Computed values

Crystal & Space group & System & Functional & Remark & Result \\
\hline
Ti$_3$Ru & No. 63 & (010) surface plane, 8.8 Å film & HSE12s & doubtful: it includes the strain energy of another functional's geometry & surface formation energy 2.1 J m⁻² \\
BaPbF$_6$ & No. 148 & (11-20) surface plane, 11.1 Å film & DFT-r2SCAN & - & ionization energy 9.7 eV \\
Cu$_2$Al$_2$S$_2$TeSe & No. 6 & - & PET-MAD-S 1.6 (machine-learned potential) & - & average volume per atom 21 Å^3/atom \\
SrMgPdZn & R3m & K substituting for Sr, 1 in 13 & DFT-HSE06 & - & near-Fermi-level density of states (DOS, window half-width ≈ 0.4 eV) 0.422 states/eV per atom \\